compound	system	functional	remark	result
freestanding (111)-oriented HfO2 thin film 5 cation layers thick, cut from the ferroelectric orthorhombic Pca2_1 phase	top and bottom surfaces each losing 1 O per 45 Å² cell and gaining 2 F per O lost, polar direction c	r2SCAN+rVV10	not checked against measurements	mean bond length of F bound to 1 cation (at the polarization's negative face) 1.89 Å; mean Bader charge of F bound to 1 cation (at the polarization's negative face) -0.68 e; average bond length of 2-fold coordinated F at the negative polar surface 2.15 Å; avg. F Bader charge (bound to 2 cations, negative polar face) -0.76 e; average bond length of 2-fold coordinated O at the negative polar surface 1.98 Å; avg. O Bader charge (bound to 2 cations, negative polar face) -1.25 e
vacuum-separated Hf0.5Zr0.5O2 (111) slab containing 5 cation layers and constructed from the monoclinic structure (space group P21/c)	alternating Hf and Zr planes, 1 HF adsorbed per 49 Å² cell on each surface	r2SCAN+rVV10	not checked against measurements	average bond length of surface F bonded to 1 cation 1.98 Å; avg. Bader charge of surface F (1-fold cation-coordinated) -0.74 e; mean d(M–O_2c) at the surface 2.01 Å; mean Bader charge qB of μ_2-O at the surface -1.27 e; mean d(M–O_3c) at the surface 2.14 Å; mean Bader charge qB of μ_3-O at the surface -1.32 e
a free-standing (001) film of 8 cation layers cut from monoclinic (P21/c) ZrO2	with 2 × (O replaced by 2 F) on each face per 27 Å² cell	r2SCAN+rVV10	not checked against measurements	average bond length of surface F bonded to 1 cation 1.89 Å; avg. Bader charge of surface F (1-fold cation-coordinated) -0.65 e; mean d(M–F_2c) at the surface 2.10 Å; mean Bader charge qB of μ_2-F at the surface -0.75 e; mean d(M–O_3c) at the surface 2.11 Å; mean Bader charge qB of μ_3-O at the surface -1.31 e